Calculated properties

r2SCAN+rVV10 run on acetylacetone (enol) adsorbed on fluorinated anatase TiO2(101), with 5.2 terminal F and 5.2 bridging F per nm², 0.86 intact molecules per nm² (remark: a bond of the surface opens) finished: Bader charge on the adsorbate (net, positive for electron loss) = 0.23 e, vacuum energy level shift on adsorption = -1.80 eV
LAK on r2SCAN geometries run on InGaZnO₄ (amorphous, quench rate = 3 K/ps), Zn atom (bonded to 4 O; 2.12 Å from the defect) at an O vacancy holding two H (charge +2; as one H on metal and a hydroxyl; the missing O was bonded to 2 In and 1 Zn; nearest metals In at 2.1 Å, Zn at 2.1 Å, In at 2.2 Å, Ga at 2.9 Å and Zn at 3.4 Å) (remark: such values missed their lab check; a learned potential made the glass) finished: ⁶⁷Zn NQCC (C_Q) = 29.1 MHz
PBEsol ΔSCF on r2SCAN+rVV10 geometries run on α-cristobalite SiO₂(101) surface with 4.9 single silanol groups per nm², Si atom (in C8H11O2Si; bonded to 2 O and C, and to O of the surface) of the adsorbed product of the step O-H* + SiPh(OMe)3 → O-SiPh(OMe)2* + MeOH, at a coverage of 0.61/nm² (remark: not checked against measurements; the product may have lower forms) finished: core-level Si 2p3/2 binding-energy shift (relative to Si bonded to 3 O and C in gaseous SiPh(OMe)3) = 0.71 eV
r2SCAN + a Boltzmann size-effect model run on SrCu2Si2 (space group I4/mmm), (110) top surface, current in that plane and perpendicular to [1-11], single crystal with fully diffuse surfaces (remark: not checked against measurements; its bulk resistivity comes from a calculation that missed its lab check) finished: electrical resistivity as a 5 nm thin film at 295 K = 21.0 uOhm cm, electrical resistivity as a 10 nm thin film at 295 K = 15.8 uOhm cm, electrical resistivity as a 20 nm thin film at 295 K = 13.1 uOhm cm
DFT (r2SCAN) run on c-Si, substitutional Re dopant, total magnetic moment 1 μB for q = 0 and 0 μB for q = -1 (remark: such values missed their lab check) finished: E_rel (q = 0, from the q = -1 geometry) = 0.04 eV, Huang–Rhys factor on the q = 0 potential energy surface, starting from the q = -1 structure = 1.3, ħΩ (charge 0, 0/-1 configuration coordinate) = 35 meV, E_rel (q = -1, from the q = 0 geometry) = 0.05 eV, Huang–Rhys factor on the q = -1 potential energy surface, starting from the q = 0 structure = 1.3, ħΩ (charge -1, 0/-1 configuration coordinate) = 36 meV
RPBE + defect scattering theory run on LuSi (space group Cmcm, No. 63), interstitial Cl (remark: not checked against measurements) finished: average residual resistivity per at.% over crystal directions, dilute limit = 33.0 μΩ cm per at.%
ωB97M-V//ωB97X-D3(BJ) run on the gas-phase ligand exchange Rh(cod)Cp + AlCl3 → Rh(cod)Cl + AlCpCl2, cod: 1,5-cyclooctadiene finished: Eckart tunneling coefficient of the highest-lying transition state at 100 °C = 1, Eckart tunneling coefficient of the highest-lying transition state at 200 °C = 1, Eckart tunneling coefficient of the highest-lying transition state at 300 °C = 1, Eckart tunneling coefficient of the highest-lying transition state at 400 °C = 1
HSE06 (relaxed in HSE06) run on N-doped amorphous Ga-Zn-O (one N_O, Ga:Zn = 1:5), fourfold O site in the pristine host with Ga at 1.82 Å and Zn at 1.94, 2.07 and 2.11 Å, E_F = E_C, ½N₂ and ½O₂ as references (remark: a learned potential made the glass; not checked against measurements, and a related check on crystals missed; one site in one model) finished: E_f (q = 0) = 4.80 eV
r2SCAN+rVV10//rev-vdW-DF2 run on CHC(C)O* + O* → CC(C)O* + OH* step on the (321) surface of Mo (remark: the same calculation in rev-vdW-DF2 missed its lab check) finished: barrier height from the separately adsorbed reactants = 1.98 eV
r2SCAN+rVV10 run on adsorbed NH₃ on a fluorinated monoclinic ZrO₂ (1̄11) surface carrying 18.0 F atoms per nm², 0.75 intact molecules per nm² (remark: the surface is metastable, as it has a lower form; a bond of the surface opens) finished: minimum N-Zr distance between adsorbate N and surface Zr = 2.39 Å, shortest donor-H-to-acceptor distance in N-H···F hydrogen bonds from the adsorbate = 1.92 Å, largest change in nitrogen-hydrogen bond length on adsorption = 0.005 Å
RPBE//rev-vdW-DF2 run on Al(CH3)3 adsorbed on Ru(10-11) (remark: the same calculation in rev-vdW-DF2 missed its lab check on binding energies; some starts fell apart, so it may be short-lived) finished: free energy of adsorption with harmonic vibrational contributions at 200 °C and 10 Pa = 0.31 eV, free energy of adsorption with harmonic vibrational contributions at 300 °C and 10 Pa = 0.59 eV, free energy of adsorption with harmonic vibrational contributions at 400 °C and 10 Pa = 0.87 eV
rev-vdW-DF2//r2SCAN+rVV10 run on CHF3 adsorbed on bare β-Si3N4(0001), coverage 0.67 per nm², reacted: split into CHF (on N) and 2 × F (on Si), 2 C-F bonds opened (remark: not checked against measurements; the surface is metastable, as it has a lower form; other products may be lower) finished: adsorption energy of the reacted state relative to the gas-phase molecule (negative if exothermic) = -5.11 eV
scalar-relativistic r2SCAN run on P–I pair (neutral atoms, isolated), CM-frame energies, classical scattering off the repulsive wall of the lowest electronic state found (remark: not checked against measurements) finished: momentum-transport cross section for collisions at 100 eV = 4.52 Å², momentum-transport cross section for collisions at 300 eV = 2.62 Å², momentum-transport cross section for collisions at 1000 eV = 1.32 Å², momentum-transport cross section for collisions at 3000 eV = 0.627 Å²
HSE06-D3(BJ)//r2SCAN+rVV10 run on H-covered Si(001)-2×1, with one As atom in the nearest like top site that isn't bonded to the site, reaction H* + H* → H2(g) (recombinative desorption) at the two atoms of one dimer (Si-H and Si-H), hydrogen-free arsenic atom, 2.36 nm² lateral cell (remark: r2SCAN+rVV10 missed its lab check on barriers) finished: E_act = 2.64 eV, reverse barrier from the adsorbed products = 0.53 eV
r2SCAN+rVV10 run on Al₂O₃(0001) (α phase, bare surface), reaction Al* + CF3COOH(g) → Al(CF3COO)* + H* (on O) at a top Al atom (originally bonded to 3 O), 1.37 nm² slab cell (remark: not checked against measurements) finished: reaction energy of the ligand's uptake = -2.65 eV
scalar-relativistic Hartree-Fock run on Ti–Fe pair (neutral atoms, isolated), pair energy minus the sum of the isolated-atom energies, lowest state found (remark: not checked against measurements) finished: two-body interaction energy at 0.2 Å separation = 10657.7 eV, two-body interaction energy at 0.25 Å separation = 6539.3 eV, two-body interaction energy at 0.3 Å separation = 4183.5 eV, two-body interaction energy at 0.35 Å separation = 2806.2 eV, two-body interaction energy at 0.4 Å separation = 1971.7 eV, two-body interaction energy at 0.45 Å separation = 1440.1 eV